Simulation summary

Compound  Symmetry  Method  Remark  Enthalpy of formation [eV per atom]
HfMoVTe$_6$  P3m1, no. 156  optB88-vdW  doubtful: it includes the strain energy of another functional's geometry  -0.35
C$_{11}$H$_{17}$NSe$_3$  P1, no. 1  rVV10  -  -0.06
Hf4PbC2Se  P-6m2  TM  doubtful: it includes the strain energy of another functional's geometry  -1.02
Ti4MnCo  Cmmm  GGA-PBEsol  -  -0.24
AuPdSn$_4$  I$\bar{4}$m2, no. 119  WC  doubtful: it includes the strain energy of another functional's geometry  -0.15
Cd$_3$Al$_2$Se$_6$  R3, no. 146  MACE-MPA-0 (machine-learned potential)  -  -0.71
W4ReMo3Sn4  Amm2  r²SCAN  -  0.06
LaHf  Pm-3m  HSE  -  0.45
CrWRh$_{10}$  Cm, no. 8  r²SCAN  doubtful: it includes the strain energy of another functional's geometry  -0.07
LaInCdTeSe2  Pm  SOGGA  doubtful: it includes the strain energy of another functional's geometry  -0.87
ordered Cd$_{0.5}$Hg$_{0.5}$Se$_{0.25}$Te$_{0.75}$  Fmm2, no. 42  r²SCAN  -  -0.40
CuInSb  I4mm, no. 107  MS-B86bl  doubtful: it includes the strain energy of another functional's geometry  0.14
ordered In$_{0.25}$Al$_{0.75}$As$_{0.25}$Sb$_{0.75}$  R3m, no. 160  GGA-PBEsol  -  -0.15
In$_2$AlNSb$_2$  F222, no. 22  GGA-PBEsol  -  0.30
Ti$_8$Fe$_6$IrPt  I4/mmm, no. 139  PET-OMat-S (machine-learned potential)  -  -0.51
ordered Ba$_{0.5}$Sr$_{0.5}$TlI$_3$  R3, no. 146  PBEsol+D3  doubtful: it relaxed to a cell whose proportions differ from the given one's by over 8%  -1.54
ordered PbMg$_{0.5}$Zn$_{0.5}$Se$_2$  Pmmm, no. 47  BLYP  doubtful: it includes the strain energy of another functional's geometry  -0.60
Ba$_2$SnAs$_2$  Immm, no. 71  GGA-PBEsol  -  -0.87
CaBi$_2$S$_4$  R$\bar{3}$m, no. 166  MS1  doubtful: it includes the strain energy of another functional's geometry  -0.84
Hf4CN3  C2/c  r²SCAN  -  -1.84
TiPdSi  P4/nmm, no. 129  HSE  doubtful: it includes the strain energy of another functional's geometry  -0.53
Ru$_6$Pd$_5$Ni  Immm, no. 71  r²SCAN  -  0.29
ZrMo2Se8  C2/m  DFT-LDA  doubtful: it includes the strain energy of another functional's geometry  -0.34
In$_2$B$_6$N$_5$P$_3$  P3m1, no. 156  MACE-MPA-0 (machine-learned potential)  -  -0.05
InPO  C2/m, no. 12  r2SCAN+D3(BJ)  -  -0.82
HfTaV2O6  R3  WC  not the ground state; doubtful: it includes the strain energy of another functional's geometry  -2.61
TaCrAl$_6$  P4/mmm, no. 123  DFT-LDA  -  -0.22
BeSn$_2$HgSe$_4$  P2/m, no. 10  PET-OMat-S (machine-learned potential)  -  -0.22
famatinite-type In$_{0.75}$Ga$_{0.25}$As  -  r²SCAN  -  -0.40
NbRh$_2$Zn  I4/mmm, no. 139  r2SCAN-L  -  -0.54
Sr$_2$PtIn$_3$Ga$_4$  P$\bar{4}$m2, no. 115  MS-B86bl  -  -0.44
MnGaSbS  R3m, no. 160  r²SCAN  not the ground state  -0.55